Calculated properties

compound & symmetry & method & result \\
\hline
Dy4O4(BO3)Cl & P21/c & r²SCAN shifted to the HSE06 gap & n(589 nm) at 8° from the a axis 1.86; refractive index n$_b$ at 589 nm 1.91; refractive index n for 589 nm light polarised almost normal to the a–b plane 1.91 \\
Rb2KAu3As2 & R-3m & r²SCAN+rVV10 shifted to the HSE06 gap & ordinary-ray index of refraction at a wavelength of 589 nm 3.80; refractive index for 589 nm light polarised parallel to the c-axis 3.14 \\
rhombohedral aluminum monotelluride (AlTe) & R3m & r²SCAN+rVV10 shifted to the HSE06 gap & ordinary-ray index of refraction at a wavelength of 589 nm 3.11; refractive index for 589 nm light polarised parallel to the c-axis 2.92 \\
triclinic C$_{20}$H$_{17}$GeN & P$\bar{1}$ & r²SCAN+rVV10 shifted to the HSE06 gap & principal index of refraction at λ = 589 nm with vibration direction 33° from c 1.72; 589 nm refractive index along an indicatrix axis inclined at 45° to b 1.87; 589 nm refractive index along an indicatrix axis inclined at 46° to b 1.92 \\
trigonal CsNaPuBr$_6$ & P$\bar{3}$1c & r²SCAN+rVV10 shifted to the HSE06 gap & ordinary-ray index of refraction at a wavelength of 589 nm 1.82; refractive index for 589 nm light polarised parallel to the c-axis 1.79 \\
monoclinic C$_8$H$_5$NO$_8$U & C2/c & r²SCAN+rVV10 shifted to the HSE06 gap & principal index of refraction at λ = 589 nm with vibration direction 15° from c 1.64; refractive index n$_b$ at 589 nm 1.82; n(589 nm) at 31° from the a axis 1.86 \\
trigonal RbTlPbF$_6$ & P312 & r²SCAN shifted to the HSE06 gap & ordinary-ray index of refraction at a wavelength of 589 nm 1.61; refractive index for 589 nm light polarised parallel to the c-axis 1.53 \\
Mg2ZnSnF8 & Cmmm & r²SCAN shifted to the HSE06 gap & RI at 589 nm (along a) 1.61; refractive index n$_b$ at 589 nm 1.61; refractive index for 589 nm light polarised parallel to the c-axis 1.64 \\
monoclinic NaCaBiO$_3$ & C2/c & r²SCAN shifted to the HSE06 gap with spin–orbit coupling & n(589 nm) at 33° from the a axis 2.39; refractive index n$_b$ at 589 nm 2.71; principal index of refraction at λ = 589 nm with vibration direction 53° from c 2.78 \\
monoclinic K$_4$BaGe$_3$O$_9$ & C2 & r²SCAN shifted to the HSE06 gap & principal index of refraction at λ = 589 nm with vibration direction 18° from c 1.66; n(589 nm) at 18° from the a axis 1.67; refractive index n$_b$ at 589 nm 1.67 \\
rhombohedral KSr$_3$RhO$_6$ & R$\bar{3}$c & r²SCAN shifted to the HSE06 gap & ordinary-ray index of refraction at a wavelength of 589 nm 1.83; refractive index for 589 nm light polarised parallel to the c-axis 1.51 \\
rhombohedral SrCa$_8$Sb$_6$ & R$\bar{3}$ & r²SCAN+rVV10 shifted to the HSE06 gap & ordinary-ray index of refraction at a wavelength of 589 nm 3.24; refractive index for 589 nm light polarised parallel to the c-axis 3.38 \\
trigonal CdAl$_2$Br$_6$Cl$_2$ & P$\bar{3}$ & r²SCAN+rVV10 shifted to the HSE06 gap & ordinary-ray index of refraction at a wavelength of 589 nm 1.83; refractive index for 589 nm light polarised parallel to the c-axis 1.80 \\
monoclinic CsCaTiCl$_6$ & C2 & r²SCAN+U+rVV10 shifted to the HSE06 gap & principal index of refraction at λ = 589 nm with vibration direction 36° from c 1.66; n(589 nm) at 37° from the a axis 1.68; refractive index n$_b$ at 589 nm 1.69 \\
Sn5O6 & P21/c & r²SCAN+rVV10 shifted to the HSE06 gap & n(589 nm) at 12° from the a axis 2.51; principal index of refraction at λ = 589 nm with vibration direction 14° from c 2.70; refractive index n$_b$ at 589 nm 2.78 \\
monoclinic Ag$_2$PdF$_7$ & C2/c & r²SCAN shifted to the HSE06 gap & n(589 nm) at 18° from the a axis 2.05; principal index of refraction at λ = 589 nm with vibration direction 14° from c 2.27; refractive index n$_b$ at 589 nm 2.52 \\
triclinic NaLi$_2$PdCl$_6$ & P1 & r²SCAN shifted to the HSE06 gap & principal index of refraction at λ = 589 nm with vibration direction 50° from c 1.97; principal index of refraction at λ = 589 nm with vibration direction 40° from c 2.03; n(589 nm) at 33° from the a axis 2.07 \\
tetragonal Be$_2$SnGeP$_4$ & I$\bar{4}$ & r²SCAN shifted to the HSE06 gap & ordinary-ray index of refraction at a wavelength of 589 nm 3.42; refractive index for 589 nm light polarised parallel to the c-axis 3.31 \\
Rb2TlPuO6 & I4/mmm & r²SCAN shifted to the HSE06 gap & ordinary-ray index of refraction at a wavelength of 589 nm 2.21; refractive index for 589 nm light polarised parallel to the c-axis 2.27 \\
rhombohedral Ba$_2$PbAs$_2$O$_6$ & R$\bar{3}$m & r²SCAN shifted to the HSE06 gap & ordinary-ray index of refraction at a wavelength of 589 nm 2.14; refractive index for 589 nm light polarised parallel to the c-axis 2.08 \\
monoclinic Na$_2$Tl(CO$_3$)(PO$_4$) & P2$_1$/m & r²SCAN shifted to the HSE06 gap & refractive index n$_b$ at 589 nm 1.67; n(589 nm) at 4° from the a axis 1.67; refractive index n for 589 nm light polarised almost normal to the a–b plane 1.73 \\
monoclinic C$_6$H$_6$CuN$_2$O$_4$ & C2/c & r²SCAN+rVV10 shifted to the HSE06 gap & principal index of refraction at λ = 589 nm with vibration direction 34° from c 1.64; n(589 nm) at 29° from the a axis 1.82; refractive index n$_b$ at 589 nm 1.82 \\
tetragonal MnInTaO$_6$ & P4$_2$nm & r²SCAN+U shifted to the HSE06 gap & ordinary-ray index of refraction at a wavelength of 589 nm 2.40; refractive index for 589 nm light polarised parallel to the c-axis 2.48 \\
triclinic BaHg$_2$(BO$_3$)$_2$ & P$\bar{1}$ & r²SCAN shifted to the HSE06 gap & principal index of refraction at λ = 589 nm with vibration direction 51° from c 1.79; n(589 nm) at 27° from the a axis 1.92; 589 nm refractive index along an indicatrix axis inclined at 26° to b 2.14 \\
orthorhombic PbTmCuSe$_3$ & Pnma & r²SCAN shifted to the HSE06 gap & RI at 589 nm (along a) 3.49; refractive index n$_b$ at 589 nm 3.67; refractive index for 589 nm light polarised parallel to the c-axis 3.47 \\
C3H8N4O2 & P21/c & r²SCAN+rVV10 shifted to the HSE06 gap & n(589 nm) at 33° from the a axis 1.50; refractive index n$_b$ at 589 nm 1.77; principal index of refraction at λ = 589 nm with vibration direction 51° from c 1.93 \\
monoclinic Ag$_2$Cr$_3$TaS$_8$ & P2/m & r²SCAN shifted to the HSE06 gap & refractive index for 589 nm light polarised parallel to the c-axis 3.49; refractive index n$_b$ at 589 nm 3.90; RI at 589 nm (along a) 4.29 \\
hexagonal Sr$_3$MgH$_8$ & P6$_3$mc & r²SCAN shifted to the HSE06 gap & ordinary-ray index of refraction at a wavelength of 589 nm 2.04; refractive index for 589 nm light polarised parallel to the c-axis 2.06 \\
monoclinic Rb$_2$Pb$_2$TeO$_6$ & C2/m & r²SCAN shifted to the HSE06 gap & index of refraction at 589 nm for light polarized perpendicular to the ab-plane 1.94; RI at 589 nm (along a) 2.12; refractive index n$_b$ at 589 nm 2.15 \\
Ag6MgS4 & P42/nmc & r²SCAN shifted to the HSE06 gap & ordinary-ray index of refraction at a wavelength of 589 nm 2.84; refractive index for 589 nm light polarised parallel to the c-axis 2.75 \\
tetragonal Na$_2$GaAlO$_4$ & I$\bar{4}$ & r²SCAN shifted to the HSE06 gap & ordinary-ray index of refraction at a wavelength of 589 nm 1.63; refractive index for 589 nm light polarised parallel to the c-axis 1.64 \\
rhombohedral CsLiUP$_2$S$_8$ & R$\bar{3}$c & r²SCAN+rVV10 shifted to the HSE06 gap & ordinary-ray index of refraction at a wavelength of 589 nm 2.20; refractive index for 589 nm light polarised parallel to the c-axis 2.28 \\